Calculated properties

Neutral tin on the bismuth site (SnBi) in La₃Sn₄Bi in I4/mcm (periodic cell with 32 atoms) was studied in HSE03, where its electronic density of states near the Fermi level (within about 0.4 eV) equals 0.480 states/eV per atom.

VW₄Si₁₀ in Fmmm was studied in DFT-r2SCAN, where its electronic density of states near the Fermi level (within about 0.4 eV) equals 0.215 states/eV per atom.

CaAuBi in Cmc2₁ was studied in rev-vdW-DF2, where its electronic density of states near the Fermi level (within about 0.4 eV) equals 0.234 states/eV per atom.

Within DFT-PBEsol, a neutral tin vacancy (VSn) in In₅Sn₂Bi₄ in P2/m (periodic cell with 33 atoms) (remark: doubtful) is found to have an electronic density of states near the Fermi level (within about 0.4 eV) of 0.493 states/eV per atom.

Within HISS, a neutral Co vacancy (site 2 of 3) in Co6NiSi7 in C2/m (28-atom cell) is found to have an electronic density of states near the Fermi level (within about 0.4 eV) of 0.151 states/eV per atom, a degree of spin polarisation around E_F of -4.79 %, a total magnetic moment per cell of 8.804 μB and a maximum site-projected spin moment of 1.238 μB.

SrRu₂GeP in I4mm was studied in rev-vdW-DF2, where its electronic density of states near the Fermi level (within about 0.4 eV) equals 0.454 states/eV per atom.

Within DFT-PBEsol, a neutral iron vacancy (VFe) (site 4 of 4) in Fe₁₃Si₃ in Pm3̄m (periodic cell with 32 atoms) (remark: doubtful) is found to have an electronic density of states near the Fermi level (within about 0.4 eV) of 1.001 states/eV per atom, a degree of spin polarisation around E_F of 13.63 % and a total magnetic moment per cell of 43.04 μB.

Within rMS-RPBEl, a substitutional lanthanum impurity at the vanadium site (La_V) in A15 V₃Au (1/24 substitution) is found to have an electronic density of states near the Fermi level (within about 0.4 eV) of 1.261 states/eV per atom.

Within DFT-r2SCAN, Hf substituting for V in Ta2VSi2 in P4/mbm (1 in 6) is found to have an electronic density of states near the Fermi level (within about 0.4 eV) of 0.563 states/eV per atom.

NdAlSiGe in P3m1 was studied in PBEsol+SOC, where its electronic density of states near the Fermi level (within about 0.4 eV) equals 1.608 states/eV per atom, its maximum site-projected spin moment equals 3.062 μB and its magnitude of the largest atomic orbital magnetic moment equals 2.231 μB.

Within BEEF-vdW, NiCu8Al3 in C2 is found to have an electronic density of states near the Fermi level (within about 0.4 eV) of 0.344 states/eV per atom.

Mo substituting for Au in purple plague (AuAl2) in Fm-3m (25% Mo) was studied in rMS-RPBEl, where its electronic density of states near the Fermi level (within about 0.4 eV) equals 0.446 states/eV per atom.

Within DFT-PBEsol, AgCu6Ge in Amm2 is found to have an electronic density of states near the Fermi level (within about 0.4 eV) of 0.284 states/eV per atom.

Neutral aluminum on the titanium site (AlTi) (next to 6 Al, 4 Pd and 4 Ti) in Ti₃Pd₂Al₂ in R3̄m (periodic cell with 28 atoms) was studied in DFT (LDA), where its electronic density of states near the Fermi level (within about 0.4 eV) equals 1.030 states/eV per atom, its degree of spin polarisation around E_F equals 2.32 %, its total magnetic moment per cell equals 4.331 μB and its maximum site-projected spin moment equals 0.723 μB.

Within AM05, a substitutional cadmium impurity at the gallium site (CdGa) in CaMg₅Ga₂ in Immm (1/6 substitution) is found to have an electronic density of states near the Fermi level (within about 0.4 eV) of 0.354 states/eV per atom.

Within TM, neutral zirconium on the copper site (ZrCu) in Zr₃CuAl₃Si₂ in P31m (periodic cell with 54 atoms) is found to have an electronic density of states near the Fermi level (within about 0.4 eV) of 0.506 states/eV per atom.

LaLuCu₂O₅ in Cm was studied in DFT-HSE06, where its electronic density of states near the Fermi level (within about 0.4 eV) equals 0.165 states/eV per atom.

Within DFT-PBEsol, Co2Ni3Ru3Ge2Si6 in P1 is found to have an electronic density of states near the Fermi level (within about 0.4 eV) of 0.364 states/eV per atom and a ΔH_mix relative to CoNi₃GeSi₃ (R3) and CoRu₃GeSi₃ (R3) of -52.26 meV per atom.

A neutral Y interstitial in Y2Ge3 in Immm (25-atom cell) was studied in DFT (LDA), where its electronic density of states near the Fermi level (within about 0.4 eV) equals 0.466 states/eV per atom.

Within r2SCAN+rVV10, a neutral Mn vacancy (site 2 of 3) in Mn3Se4Te2 in P3m1 (36-atom cell) is found to have an electronic density of states near the Fermi level (within about 0.4 eV) of 0.401 states/eV per atom, a degree of spin polarisation around E_F of 56.14 %, a total magnetic moment per cell of 30.47 μB and a maximum site-projected spin moment of 3.566 μB.

S substituting for Se in Zr2Se in P63/mmc (1 in 8) was studied in DFT-HSE06, where its electronic density of states near the Fermi level (within about 0.4 eV) equals 0.447 states/eV per atom.

A substitutional tungsten impurity at the indium site (WIn) (site 1 of 2) in indium antimonide-IV in Cmcm (1/12 substitution) was studied in DFT-PBEsol (remark: doubtful: the cells may differ in a second way, such as a distortion that only some of them made, so their differences needn't come from the stated change), where its electronic density of states near the Fermi level (within about 0.4 eV) equals 0.458 states/eV per atom.

Within OFR2, a substitutional tin impurity at the platinum site (SnPt) in PtTe in R3̄m (dopant: Sn, 12.5%) is found to have an electronic density of states near the Fermi level (within about 0.4 eV) of 0.512 states/eV per atom.

Y₅SbSe₄ in C2/m was studied in DFT (LDA), where its electronic density of states near the Fermi level (within about 0.4 eV) equals 0.487 states/eV per atom.